Within HSE06, defect chalcopyrite manganese gallium sulfide (remark: without scattering by spins) is found to have a lattice thermal conductivity κa at 300 K (Boltzmann transport, HSE06 hybrid functional) of 10.26 W/mK, a lattice thermal conductivity along the b axis at 300 K from the Boltzmann transport equation with HSE06 of 10.26 W/mK, a c-axis lattice thermal conductivity at 300 K from the Boltzmann transport equation with HSE06 of 14.75 W/mK, an isotropic average of κl at 300 K in the absence of isotopic disorder (HSE06 Boltzmann transport calculation) of 11.89 W/mK and a maximum directional lattice thermal conductivity κ_lat at T = 300 K (BTE with HSE06 force constants) of 14.75 W/mK.